MACE-MPA-0 (machine-learned potential) predicts that an ultrathin sheet of NiO (nickel oxide) has a highest zone-center phonon frequency of the computed cell of 335.4 cm-1. MACE-MPA-0 (machine-learned potential) predicts that tetragonal MnSe (manganese selenide) in I$\bar{4}$m2, #119 (biaxial ε$_∥$ = -2%, (110) plane) (remark: doubtful) has a highest zone-center phonon frequency of the computed cell of 184.0 cm-1, a strain energy of 2.795 meV per atom and an average in-plane stress (tensile positive) of -0.833 GPa.